DFT results

Within BLYP, V_P[0] (site 1 of 2) in monoclinic Ga4PAs3 (space group Pm) (32-atom host supercell) is found to have a calculated gap between filled and empty levels of 0.000 eV. Within DFT (r2SCAN), the (110) surface of AgAs2 (space group P21/c) (11.9 Å film) is found to have a work function of 5.07 eV. A (001) slab of Fe5Co6Al (≈12-Å-thick layer, film plane {110} in the underlying cubic frame, outermost Co exchanged for Ir) was studied in DFT (r2SCAN), where its net moment equals 1.86 μB per atom. trigonal TaNbN (space group P-3m1) was studied in DFT (r2SCAN), where its density of states within about 0.4 eV of the Fermi level equals 0.431 states/eV per atom. Within DFT (PBEsol), the rhombohedral Bi2Se3(0001) surface (space group R-3c) (6.5 Å thin film) is found to have an ionization potential of 4.87 eV. Within MACE-MPA-0 (machine-learned potential), Au_Pt in tetragonal PtAl5 (space group I4/mcm) (1 out of 4) is found to have a substitution energy of 2.11 eV. La substituting for Nb in B-Nb2O5 (space group C2/c) (1 in 8) was studied in DFT-LDA, where its net spin moment of the cell equals 2 μB and its largest spin moment on one atom equals 0.866 μB. Within DFT (PBEsol), a neutral vanadium-on-Ti antisite defect in rhombohedral Ta3TiVC5 (space group R3m) (40-atom host supercell) is found to have a density of states within about 0.4 eV of the Fermi level of 0.353 states/eV per atom. Within DFT (PBEsol), the tetragonal W3Mo(100) surface (space group P4/nmm) (4.7 Å thin film) is found to have a calculated band gap of 0.00 eV. Be_Al (next to 1 N) in rhombohedral Al6C3N2 (space group R-3m) (1 out of 24) was studied in DFT (r2SCAN), where its calculated widest gap near the Fermi level equals 1.139 eV and its calculated gap between filled and empty levels equals 0.000 eV. Tl_Ga in tetragonal ScZn2Ga2 (space group I4/mmm) (1 out of 10) was studied in DFT (r2SCAN), where its lattice constant a equals 3.970 Å, its lattice constant c equals 10.96 Å, its mean distance from the doped site to its 5 nearest neighbours equals 2.638 Å and its change in volume per atom equals 2.739 %. the monoclinic Pt5Ni4(001) surface (space group C2/m) (7.6 Å thin film) was studied in mBEEF, where its work function equals 4.84 eV. Pt4Sn (space group Imma) was studied in hybrid DFT (HSE06), where its density of states within about 0.2 eV of the Fermi level equals 0.464 states/eV per atom. Within PBEsol+D3(BJ), triclinic Al2SnI4Br2 (space group P1) (remark: doubtful: it includes the strain energy of another functional's geometry) is found to have an energy of mixing from Al2SnI6 and Al2SnBr6 in the R3 structure of 7.452 meV/atom. the orthorhombic IrF4(100) surface (space group Fdd2) (11.7 Å thin film) was studied in DFT (PBEsol), where its surface energy equals 0.60 J/m². Within DFT (r2SCAN), a (0001) slab of Co (approx. thickness 10 Å, Ir instead of the outermost Co) is found to have a net moment of 1.24 μB per atom. A vanadium substitutional on Nb in tetragonal NbRu2Ni (space group P4/mmm) (1 out of 8) was studied in DFT (r2SCAN), where its lattice constant a equals 3.828 Å, its lattice constant c equals 3.702 Å, its mean distance from the doped site to its 12 nearest neighbours equals 2.629 Å and its change in volume per atom equals -0.961 %. tetragonal YTi2Ru3 (space group P4/mmm) was studied in MS-PBEl (remark: doubtful: it includes the strain energy of another functional's geometry), where its energy of formation equals -0.60 eV per atom. Within r²SCAN+rVV10, the (0001) surface of RhAl3 (space group P63/mmc) (15.5 Å film) is found to have a density of states within about 0.2 eV of the Fermi level of 0.445 states/eV per atom. Cu_i[0] in cubic LaCrF6 (space group Fm-3m) (32-atom host supercell) was studied in hybrid DFT (HSE06), where its largest spin moment on one atom equals 2.577 μB. the vacancy-ordered double perovskite K2TiCl6(111) surface (11.2 Å thin film) was studied in HISS, where its calculated smallest direct gap equals 4.250 eV. Within DFT (PBEsol), Nb_Ti (site 3 of 3) in rhombohedral CrTi3TaC5 (space group R3m) (1 out of 12) (remark: doubtful: the cells may differ in a second way, such as a distortion that only some of them made, so their differences needn't come from the stated change) is found to have a density of states within about 0.4 eV of the Fermi level of 0.330 states/eV per atom, a spin polarisation near the Fermi level of 7.26 %, a net spin moment of the cell of 0.776 μB and a largest spin moment on one atom of 0.661 μB. Within hybrid DFT (HSE06), V_Al[0] in cubic IrCuAl2 (space group Fm-3m) (vs. pure elements, 32 atoms/cell) (remark: doubtful: it includes the strain energy of another functional's geometry) is found to have a defect formation energy of 1.88 eV. tetragonal MgY2Cu2 (space group P4/mbm) was studied in DFT-LDA, where its density of states within about 0.4 eV of the Fermi level equals 0.838 states/eV per atom. Within DFT (r2SCAN), Ba4Mg4Ag4AlGa3 (space group R3m) is found to have a density of states within about 0.4 eV of the Fermi level of 0.574 states/eV per atom and an energy of mixing from BaMgAgGa and BaMgAgAl in the R3m structure of -0.045 meV/atom. Within DD-r²SCANH, In substituting for Sn in SnGeS2Se2 (space group P21/m) (1 in 4) is found to have a calculated gap between filled and empty levels of 0.000 eV and a largest spin moment on one atom of 0.240 μB. Within DFT (PBEsol), Pt substituting for Ir in UIr2Ge2 (space group I4/mmm) (1 in 10) (remark: not the ground state) is found to have a density of states within about 0.4 eV of the Fermi level of 1.525 states/eV per atom, a spin polarisation near the Fermi level of 64.54 %, a net spin moment of the cell of 11.29 μB and a largest spin moment on one atom of 1.975 μB. the orthorhombic Cs3AuGe4(100) surface (space group Pmmn) (7.1 Å thin film) was studied in hybrid DFT (HSE06), where its mean distance to the nearest neighbour equals 2.881 Å, its distance between the film's outermost nuclei equals 5.011 Å and its shortest distance between two atoms equals 2.525 Å. the monoclinic Ca2AlGeAs(010) surface (space group P21/m) (12.7 Å thin film) was studied in DFT (PBEsol), where its ionization potential equals 3.68 eV. Within DFT-LDA, the trigonal LaGa2Ge2(11-20) surface (space group P-3m1) (6.6 Å thin film) (remark: doubtful: it includes the strain energy of another functional's geometry) is found to have a surface energy of 0.90 J/m². V_Sr[0] (15-fold site) in monoclinic Sr3Ga3Al2 (space group P21/m) (32-atom host supercell) was studied in DFT (PBEsol), where its density of states within about 0.4 eV of the Fermi level equals 0.446 states/eV per atom. U_i[0] in L12 UAl3 (32-atom simulation cell, U-rich chemical potentials) was studied in DFT-LDA (remark: doubtful: it includes the strain energy of another functional's geometry), where its defect formation energy equals 0.31 eV.